{"compound": "Cs2Sc2TeSe3", "space_group": "P3m1", "method": "r²SCAN+rVV10", "energy above the hull (EAH) [meV/atom]": 12, "atomization energy per atom [eV atom⁻¹]": 4.33, "ρ [g/cm³]": 4.95, "E_form (SOC) [eV atom⁻¹]": -1.757}
{"compound": "TmPdZn", "space_group": "P-62m", "method": "r2SCAN", "distance between the nearest palladium and zinc atoms [Å]": 2.62, "distance between the nearest thulium and palladium atoms [Å]": 2.89}
{"compound": "Ta2MoSeS5", "space_group": "Cm", "method": "r²SCAN+rVV10", "G-modulus [GPa]": 33.9, "Young's modulus E [GPa]": 83.8, "Poisson coefficient": 0.24, "ρ [g/cm³]": 6.61, "bulk modulus −V(∂P/∂V) [GPa]": 38.5, "A^U": 5.6}
{"compound": "LaAgZn3", "space_group": "P6_3/mmc", "method": "r2SCAN", "ε′(633 nm)": -7.7, "imaginary part of the dielectric function at 633 nm": 17}
{"compound": "YCuO3", "space_group": "Pbcm", "method": "r2SCAN", "average electron effective mass [m_0]": 2.80}
{"compound": "HfZrFeRu", "space_group": "F-43m", "method": "r2SCAN", "mean Bader charge on hafnium atoms [e]": 1.39, "mean Bader charge on zirconium atoms [e]": 1.44, "mean Bader charge on iron atoms [e]": -0.95, "mean Bader charge on ruthenium atoms [e]": -1.89}
{"compound": "Mg2Cu4Zn3", "space_group": "C2/m", "method": "r2SCAN", "small-sphere absorption in water over the 400–700 nm range [μm²/μm³]": 17, "small-sphere absorption in water over the 700–1350 nm range [μm²/μm³]": 2.6}
{"compound": "Ba2GdZrO6", "space_group": "C2/m", "method": "HSE06", "calculated band gap in one spin channel [eV]": 5.95}
{"compound": "Ba2CuO2F", "space_group": "R-3m", "method": "r2SCAN", "m* of holes parallel to the (001) plane [m_0]": 8.9}
{"compound": "KTiVBr6", "space_group": "C2/c", "method": "r²SCAN+U+rVV10", "mean Bader charge on potassium atoms [e]": 0.86, "mean Bader charge on titanium atoms [e]": 1.81, "mean Bader charge on vanadium atoms [e]": 1.36, "mean Bader charge on bromine atoms [e]": -0.67}
{"compound": "Y2SbS", "space_group": "R-3m", "method": "r²SCAN+rVV10", "L* (CIELAB colour)": 60, "redness (a*)": 5, "b* coordinate in CIELAB colour space": -9, "C*": 10}
{"compound": "4H-NbSe2", "space_group": "P-6m2", "method": "r²SCAN+rVV10", "magnetic moment [Bohr magnetons per atom]": 0.29}
{"compound": "Ca2Rh4AuSb3", "space_group": "P-4m2", "method": "r2SCAN", "distance between the nearest rhodium and antimony atoms [Å]": 2.51, "distance between the nearest rhodium and gold atoms [Å]": 2.66, "distance between the nearest calcium and rhodium atoms [Å]": 3.25}
{"compound": "Sc3S4", "space_group": "Cmmm", "method": "r2SCAN", "stiffness matrix element C44 [GPa]": 48.6, "stiffness matrix element C55 [GPa]": 65.0, "stiffness matrix element C66 [GPa]": 45.9}
{"compound": "TiMnRhSi", "space_group": "F-43m", "method": "HSE06", "calculated band gap [eV]": 1.35}
{"compound": "Ca2InGaO5", "space_group": "Cmc2_1", "method": "r2SCAN", "energy above the hull (EAH) [meV/atom]": 13, "atomization energy per atom [eV atom⁻¹]": 5.17, "ρ [g/cm³]": 4.94}